Relaxed structures from a DFT study of WCl5 adsorbed on fluorinated anatase TiO2(101), with 5.2 terminal F and 5.2 bridging F per nm²

They can include metastable forms and reference structures, such as a clean host or a free molecule. Learned potentials proposed many of the starting structures, and made any amorphous part.

A slab (Cl5F24O84Ti48W, net moment 1 μB), relaxed in r2SCAN+rVV10 with the first 42 atoms held:
162
Lattice="11.3252 0 0 0 10.2475 0 0 0 36" pbc="T T F"
F 3.767 3.546 5.002
F 7.538 3.544 5.002
F 11.314 3.545 5
F 1.879 8.669 5.002
F 5.65 8.667 5.001
F 9.429 8.669 5.001
F 3.764 1.224 6.089
F 7.542 1.224 6.09
F 11.317 1.224 6.089
F 1.877 6.347 6.089
F 5.652 6.347 6.089
F 9.429 6.348 6.089
Ti 3.766 3.128 6.697
Ti 7.542 3.128 6.697
Ti 11.317 3.127 6.695
Ti 1.878 8.25 6.697
Ti 5.652 8.25 6.696
Ti 9.428 8.251 6.696
O 1.878 3.411 6.979
O 5.653 3.412 6.982
O 9.428 3.411 6.98
O 3.765 8.535 6.982
O 7.541 8.535 6.98
O 11.316 8.536 6.98
O 3.765 4.921 7.495
O 7.541 4.921 7.494
O 11.316 4.92 7.494
O 1.878 10.044 7.495
O 5.653 10.044 7.493
O 9.428 10.045 7.494
Ti 3.766 0.142 7.724
Ti 7.541 0.141 7.724
Ti 11.317 0.142 7.724
Ti 1.879 5.265 7.725
Ti 5.654 5.265 7.725
Ti 9.43 5.266 7.725
O 3.767 1.957 8.402
O 7.542 1.957 8.403
O 11.316 1.958 8.403
O 1.879 7.081 8.402
O 5.655 7.081 8.403
O 9.43 7.081 8.403
O 1.878 4.924 9.571
O 5.654 4.924 9.571
O 9.429 4.924 9.571
O 3.767 10.047 9.57
O 7.54 10.047 9.57
O 11.316 10.048 9.57
Ti 3.765 1.676 10.266
Ti 7.543 1.676 10.265
Ti 11.316 1.676 10.265
Ti 1.878 6.8 10.265
Ti 5.654 6.807 10.268
Ti 9.43 6.8 10.266
O 1.879 2.023 10.464
O 5.654 2.023 10.464
O 9.429 2.022 10.464
O 3.766 7.147 10.465
O 7.542 7.146 10.465
O 11.316 7.146 10.466
O 3.766 3.506 11.036
O 7.541 3.506 11.037
O 11.316 3.506 11.038
O 1.878 8.631 11.035
O 5.654 8.631 11.036
O 9.429 8.631 11.036
Ti 1.878 3.857 11.217
Ti 5.654 3.86 11.198
Ti 9.43 3.857 11.217
Ti 3.764 8.981 11.216
Ti 7.544 8.981 11.216
Ti 11.316 8.982 11.22
O 3.763 0.589 11.909
O 7.545 0.588 11.909
O 11.317 0.589 11.91
O 1.88 5.713 11.911
O 5.654 5.714 11.911
O 9.428 5.713 11.911
O 1.879 3.554 13.104
O 5.653 3.554 13.096
O 9.43 3.554 13.105
O 3.766 8.677 13.104
O 7.542 8.676 13.104
O 11.316 8.678 13.104
Ti 3.761 0.284 13.775
Ti 7.547 0.283 13.775
Ti 11.317 0.284 13.777
Ti 1.877 5.409 13.775
Ti 5.654 5.423 13.776
Ti 9.431 5.408 13.775
O 1.878 0.64 13.973
O 5.654 0.639 13.964
O 9.43 0.64 13.973
O 3.766 5.763 13.977
O 7.542 5.763 13.978
O 11.316 5.762 13.975
O 3.767 2.118 14.554
O 7.541 2.118 14.552
O 11.316 2.118 14.562
O 1.878 7.244 14.553
O 5.654 7.243 14.558
O 9.43 7.243 14.554
Ti 1.877 2.463 14.742
Ti 5.654 2.47 14.681
Ti 9.43 2.463 14.742
Ti 3.761 7.587 14.742
Ti 7.546 7.587 14.742
Ti 11.316 7.586 14.747
O 1.878 4.35 15.44
O 5.654 4.338 15.433
O 9.43 4.349 15.44
O 3.759 9.473 15.438
O 7.549 9.473 15.438
O 11.316 9.47 15.439
O 1.884 2.193 16.625
O 5.655 2.168 16.605
O 9.423 2.192 16.626
O 3.758 7.316 16.624
O 7.55 7.317 16.625
O 11.317 7.313 16.624
Ti 1.877 4.025 17.262
Ti 9.434 4.024 17.262
Ti 5.656 4.069 17.263
Ti 3.753 9.148 17.262
Ti 7.555 9.147 17.262
Ti 11.316 9.15 17.264
O 3.765 4.367 17.519
O 7.544 4.367 17.519
O 11.317 4.37 17.52
O 1.879 9.49 17.516
O 5.655 9.517 17.473
O 9.429 9.492 17.515
O 11.317 0.753 18.04
O 5.654 5.875 18.018
O 3.765 0.752 18.06
O 7.541 0.75 18.069
Ti 5.654 1.083 18.147
O 1.881 5.881 18.054
O 9.428 5.881 18.054
Ti 1.873 1.043 18.328
Ti 9.435 1.043 18.329
Ti 3.754 6.162 18.325
Ti 7.554 6.161 18.326
Ti 11.316 6.162 18.332
F 1.878 2.94 18.927
F 5.654 2.932 18.894
F 9.434 2.939 18.927
F 3.799 8.066 18.923
F 7.516 8.066 18.924
F 11.315 8.063 18.924
F 1.861 0.613 20.029
F 5.64 0.605 20.024
F 9.452 0.611 20.03
F 3.789 5.74 20.027
F 7.519 5.743 20.028
F 11.318 5.74 20.032
Cl 4.071 2.459 21.622
Cl 7.27 2.459 21.677
Cl 7.227 9.513 22.017
W 5.654 0.9 22.099
Cl 4.033 9.542 22.129
Cl 5.677 1.197 24.303

A slab (Cl5F24O84Ti48W, net moment 1 μB), relaxed in r2SCAN+rVV10 with the first 42 atoms held:
162
Lattice="11.3252 0 0 0 10.2475 0 0 0 36" pbc="T T F"
F 3.767 3.546 5.002
F 7.538 3.544 5.002
F 11.314 3.545 5
F 1.879 8.669 5.002
F 5.65 8.667 5.001
F 9.429 8.669 5.001
F 3.764 1.224 6.089
F 7.542 1.224 6.09
F 11.317 1.224 6.089
F 1.877 6.347 6.089
F 5.652 6.347 6.089
F 9.429 6.348 6.089
Ti 3.766 3.128 6.697
Ti 7.542 3.128 6.697
Ti 11.317 3.127 6.695
Ti 1.878 8.25 6.697
Ti 5.652 8.25 6.696
Ti 9.428 8.251 6.696
O 1.878 3.411 6.979
O 5.653 3.412 6.982
O 9.428 3.411 6.98
O 3.765 8.535 6.982
O 7.541 8.535 6.98
O 11.316 8.536 6.98
O 3.765 4.921 7.495
O 7.541 4.921 7.494
O 11.316 4.92 7.494
O 1.878 10.044 7.495
O 5.653 10.044 7.493
O 9.428 10.045 7.494
Ti 3.766 0.142 7.724
Ti 7.541 0.141 7.724
Ti 11.317 0.142 7.724
Ti 1.879 5.265 7.725
Ti 5.654 5.265 7.725
Ti 9.43 5.266 7.725
O 3.767 1.957 8.402
O 7.542 1.957 8.403
O 11.316 1.958 8.403
O 1.879 7.081 8.402
O 5.655 7.081 8.403
O 9.43 7.081 8.403
O 1.878 4.923 9.57
O 5.653 4.924 9.57
O 9.429 4.924 9.57
O 3.766 10.048 9.57
O 7.54 10.048 9.57
O 11.316 10.048 9.57
Ti 3.767 1.676 10.265
Ti 7.54 1.676 10.265
Ti 11.316 1.682 10.267
Ti 1.88 6.8 10.266
Ti 5.654 6.8 10.266
Ti 9.427 6.8 10.266
O 1.879 2.023 10.465
O 5.653 2.022 10.466
O 9.429 2.022 10.466
O 3.766 7.146 10.464
O 7.541 7.146 10.464
O 11.317 7.147 10.464
O 3.766 3.507 11.035
O 7.541 3.507 11.033
O 11.317 3.507 11.034
O 1.878 8.63 11.035
O 5.653 8.63 11.037
O 9.429 8.631 11.035
Ti 1.881 3.857 11.218
Ti 5.653 3.857 11.22
Ti 9.427 3.857 11.216
Ti 3.767 8.981 11.218
Ti 7.54 8.981 11.217
Ti 11.317 8.984 11.201
O 3.764 0.59 11.911
O 7.541 0.59 11.909
O 11.318 0.589 11.911
O 1.882 5.712 11.91
O 5.653 5.713 11.909
O 9.426 5.713 11.908
O 1.879 3.553 13.105
O 5.653 3.555 13.102
O 9.428 3.553 13.1
O 3.766 8.679 13.104
O 7.541 8.679 13.102
O 11.316 8.677 13.098
Ti 3.767 0.285 13.775
Ti 7.539 0.286 13.774
Ti 11.317 0.297 13.776
Ti 1.884 5.407 13.776
Ti 5.654 5.409 13.776
Ti 9.424 5.409 13.774
O 1.879 0.638 13.981
O 5.653 0.638 13.976
O 9.429 0.639 13.975
O 3.767 5.762 13.975
O 7.54 5.765 13.972
O 11.316 5.763 13.965
O 1.878 7.243 14.548
O 3.766 2.121 14.552
O 7.54 2.12 14.551
O 11.317 2.119 14.554
O 5.653 7.243 14.558
O 9.43 7.242 14.554
Ti 1.882 2.463 14.746
Ti 5.653 2.463 14.747
Ti 9.425 2.463 14.74
Ti 3.767 7.587 14.744
Ti 7.54 7.588 14.742
Ti 11.317 7.592 14.691
O 5.655 4.348 15.437
O 9.425 4.348 15.431
O 1.881 4.35 15.442
O 3.766 9.473 15.439
O 7.543 9.475 15.435
O 11.316 9.462 15.436
O 1.885 2.193 16.626
O 5.65 2.192 16.621
O 9.425 2.193 16.618
O 0.003 7.292 16.609
O 3.754 7.315 16.623
O 7.541 7.32 16.62
Ti 1.894 4.02 17.267
Ti 5.654 4.031 17.263
Ti 9.416 4.031 17.258
Ti 3.768 9.149 17.263
Ti 7.536 9.154 17.26
Ti 11.315 9.186 17.264
O 3.764 4.375 17.512
O 7.541 4.367 17.513
O 11.319 4.393 17.488
O 1.88 9.485 17.527
O 5.653 9.498 17.513
O 9.427 9.492 17.519
O 11.317 0.75 18.024
O 7.541 0.762 18.039
O 5.658 5.878 18.041
O 9.428 5.884 18.024
O 3.763 0.755 18.054
O 1.876 5.877 18.089
Ti 11.321 6.202 18.171
Ti 1.888 1.032 18.337
Ti 5.653 1.041 18.329
Ti 9.416 1.044 18.315
Ti 3.774 6.169 18.337
Ti 7.54 6.17 18.324
F 1.863 2.936 18.926
F 5.649 2.942 18.92
F 9.451 2.952 18.912
F 11.305 8.046 18.895
F 3.797 8.063 18.923
F 7.537 8.068 18.92
F 1.854 0.606 20.034
F 5.66 0.617 20.027
F 9.429 0.649 20.021
F 3.812 5.721 20.028
F 7.571 5.746 20.023
Cl 11.169 5.491 20.477
F 1.783 7.59 20.937
Cl 10.506 8.544 21.793
W 0.761 6.995 22.357
Cl 2.314 5.361 22.721
Cl 10.57 5.868 23.598
Cl 1.637 8.312 23.933
